{"formula": "β-Si3N4(0001) with 6.0 Cl and 6.0 NH per nm²", "case": "etch step (*N)2(*NH)SiCl + HF(g) + HF(g) → (*N)2SiClF + *NH2 + HF(g) (HF breaking the Si-N back bond (to *NH), with a second HF as the proton's relay), 1.50 nm² cell", "xc": "HSE06-D3(BJ)//r²SCAN+rVV10 with a ωB97M-V cluster correction", "remark": "not checked against measurements", "pre-reaction coadsorption energy of the two molecules (negative values indicate binding) [eV]": -0.49}
{"formula": "OH-terminated SiO₂(101) (α-cristobalite, single silanols, 4.9 OH nm⁻²)", "case": "etch step (*CH2)2(*O)SiF + HF(g) + NH3(g) → (*CH2)2SiF2 + *OH + NH3(g) (HF breaking the Si-O back bond, with NH3 as the proton's relay; CH2 in place of two of the site's O neighbours), in-plane cell area of 1.63 nm²", "xc": "RPBE//r²SCAN+rVV10", "remark": "not checked against measurements", "pre-reaction coadsorption energy of the two molecules (negative values indicate binding) [eV]": -1.01, "reaction energy from separated reactants to separated products [eV]": 0.25, "reaction energy from separated reactants to separated products at the most favorable site found [eV]": 0.22, "reaction energy before product desorption (relative to isolated reactants) [eV]": 0.40}